DFT results

Q: What does r²SCAN+rVV10//rev-vdW-DF2 give for the reaction Mo((CH3)3CN)2Cl2* → Mo(CH3C(CH2)(CH3)N)((CH3)3CN)Cl2* + H* on Mo(110) precovered with 6.8 N per nm² (1.75 nm² of surface per periodic cell) (remark: the same calculation in rev-vdW-DF2 missed its lab check on clean surfaces' barriers; the surface itself rearranges; the layer rearranges into a higher form than its reference, and a lower one may exist)?
A: The reverse activation barrier from the separately adsorbed products is 1.44 eV and the energy of the transition state relative to the gas-phase reactant is -2.69 eV.